Formula  Symmetry  Case  Method  Remark  M_tot per cell [μ_B]  Maximum site-projected spin moment [μ_B]
Cu4Ga3AlO8  P-3m1  N replacing O (site 1 of 4), with 12.5% nitrogen  r2SCAN+D3(BJ)-ATM  -  1  0.528
Sb4Te3  R-3m  Fe replacing Sb (site 2 of 4), 1 in every 32 substituted  rVV10  doubtful: the moment doesn't fit the electron count, so bands are partly filled on this k-mesh  4.026  3.198
WCl2Br2  Immm  neutral Br vacancy (site 1 of 2), 30-atom cell  DFT-LDA  doubtful  0.017  0.002
Si2SSe3  Cm  I replacing Se (site 1 of 3), 1 in every 24 substituted  TASK  -  0.995  0.176
YInGa4N6  Cm  C replacing N (site 3 of 4), with 16.7% carbon  r²SCAN  doubtful  0.996  0.216
Sc3In2Ga2N7  R3m  Si substituting for N (site 3 of 7), 14.3% Si  r²SCAN  doubtful  0.224  0.047
Ca4Sn3GeN8  R-3m  neutral N vacancy defect (next to 3 Ca and 3 Sn), supercell of 32 atoms  GGA-PBEsol  doubtful  0.218  0.014
CaMn2SnO6  R3  Mg substituting for Mn (site 2 of 2), 1 in 8  r²SCAN  -  27  4.091